First-principles data

gaseous Zr(tBu)Cl3, name: (tert-butyl)trichlorozirconium | G0W0@ωB97X-D3(BJ)//ωB97X-D3(BJ) (remark: not checked against measurements) | binding energy of occupied level 1, counted from the highest, with levels of like energy grouped: 9.1 eV | binding energy of occupied level 2, counted from the highest, with levels of like energy grouped: 11.7 eV | binding energy of occupied level 3, counted from the highest, with levels of like energy grouped: 11.9 eV | binding energy of occupied level 4, counted from the highest, with levels of like energy grouped: 12.3 eV | binding energy of occupied level 5, counted from the highest, with levels of like energy grouped: 12.4 eV | binding energy of occupied level 6, counted from the highest, with levels of like energy grouped: 13.1 eV
gaseous Fe(chd)(CO)3, name: tricarbonyl(1,3-cyclohexadiene)iron | G0W0@ωB97X-D3(BJ)//ωB97X-D3(BJ) (remark: not checked against measurements) | binding energy of occupied level 1, counted from the highest, with levels of like energy grouped: 8.0 eV | binding energy of occupied level 2, counted from the highest, with levels of like energy grouped: 8.4 eV | binding energy of occupied level 3, counted from the highest, with levels of like energy grouped: 8.6 eV | binding energy of occupied level 4, counted from the highest, with levels of like energy grouped: 8.8 eV | binding energy of occupied level 5, counted from the highest, with levels of like energy grouped: 9.0 eV | binding energy of occupied level 6, counted from the highest, with levels of like energy grouped: 11.2 eV
gaseous Si(NMe2)(OH), name: (dimethylamido)(hydroxo)silicon | G0W0@ωB97X-D3(BJ)//ωB97X-D3(BJ) | binding energy of occupied level 1, counted from the highest, with levels of like energy grouped: 8.9 eV | binding energy of occupied level 2, counted from the highest, with levels of like energy grouped: 9.2 eV | binding energy of occupied level 3, counted from the highest, with levels of like energy grouped: 12.6 eV | binding energy of occupied level 4, counted from the highest, with levels of like energy grouped: 12.8 eV | binding energy of occupied level 5, counted from the highest, with levels of like energy grouped: 13.4 eV | binding energy of occupied level 6, counted from the highest, with levels of like energy grouped: 14.1 eV
gaseous Ga(vinyl)2, name: divinylgallium | G0W0@ωB97X-D3(BJ)//ωB97X-D3(BJ) (remark: not checked against measurements) | binding energy of occupied level 1, counted from the highest, with levels of like energy grouped: 7.4 eV | binding energy of occupied level 2, counted from the highest, with levels of like energy grouped: 9.8 eV | binding energy of occupied level 3, counted from the highest, with levels of like energy grouped: 10.2 eV | binding energy of occupied level 4, counted from the highest, with levels of like energy grouped: 10.3 eV | binding energy of occupied level 5, counted from the highest, with levels of like energy grouped: 10.5 eV | binding energy of occupied level 6, counted from the highest, with levels of like energy grouped: 12.4 eV
gaseous Fe(iPr-amd)2, name: bis(N,N'-diisopropylacetamidinato)iron | G0W0@ωB97X-D3(BJ)//ωB97X-D3(BJ) (remark: not checked against measurements) | binding energy of occupied level 1, counted from the highest, with levels of like energy grouped: 6.6 eV | binding energy of occupied level 2, counted from the highest, with levels of like energy grouped: 7.2 eV | binding energy of occupied level 3, counted from the highest, with levels of like energy grouped: 7.3 eV | binding energy of occupied level 4, counted from the highest, with levels of like energy grouped: 7.3 eV | binding energy of occupied level 5, counted from the highest, with levels of like energy grouped: 7.9 eV | binding energy of occupied level 6, counted from the highest, with levels of like energy grouped: 8.3 eV
gaseous MnOBr2, name: dibromooxomanganese | G0W0@ωB97X-D3(BJ)//ωB97X-D3(BJ) (remark: not checked against measurements) | binding energy of occupied level 1, counted from the highest, with levels of like energy grouped: 10.8 eV | binding energy of occupied level 2, counted from the highest, with levels of like energy grouped: 10.9 eV | binding energy of occupied level 3, counted from the highest, with levels of like energy grouped: 10.9 eV | binding energy of occupied level 4, counted from the highest, with levels of like energy grouped: 11.0 eV | binding energy of occupied level 5, counted from the highest, with levels of like energy grouped: 11.4 eV | binding energy of occupied level 6, counted from the highest, with levels of like energy grouped: 11.4 eV
gaseous C2H5I, name: iodoethane | G0W0@ωB97X-D3(BJ)//ωB97X-D3(BJ) | binding energy of occupied level 1, counted from the highest, with levels of like energy grouped: 9.6 eV | binding energy of occupied level 2, counted from the highest, with levels of like energy grouped: 11.8 eV | binding energy of occupied level 3, counted from the highest, with levels of like energy grouped: 13.5 eV | binding energy of occupied level 4, counted from the highest, with levels of like energy grouped: 14.0 eV | binding energy of occupied level 5, counted from the highest, with levels of like energy grouped: 15.2 eV | binding energy of occupied level 6, counted from the highest, with levels of like energy grouped: 16.3 eV
gaseous TaHCl2, name: dichlorohydridotantalum | G0W0@ωB97X-D3(BJ)//ωB97X-D3(BJ) (remark: not checked against measurements) | binding energy of occupied level 1, counted from the highest, with levels of like energy grouped: 7.9 eV | binding energy of occupied level 2, counted from the highest, with levels of like energy grouped: 8.6 eV | binding energy of occupied level 3, counted from the highest, with levels of like energy grouped: 11.4 eV | binding energy of occupied level 4, counted from the highest, with levels of like energy grouped: 11.8 eV | binding energy of occupied level 5, counted from the highest, with levels of like energy grouped: 12.6 eV | binding energy of occupied level 6, counted from the highest, with levels of like energy grouped: 12.9 eV
gaseous OiPr, name: isopropoxyl radical | G0W0@ωB97X-D3(BJ)//ωB97X-D3(BJ) (remark: not checked against measurements) | binding energy of occupied level 1, counted from the highest, with levels of like energy grouped: 10.4 eV | binding energy of occupied level 2, counted from the highest, with levels of like energy grouped: 11.0 eV | binding energy of occupied level 3, counted from the highest, with levels of like energy grouped: 11.7 eV | binding energy of occupied level 4, counted from the highest, with levels of like energy grouped: 13.0 eV | binding energy of occupied level 5, counted from the highest, with levels of like energy grouped: 13.5 eV | binding energy of occupied level 6, counted from the highest, with levels of like energy grouped: 13.7 eV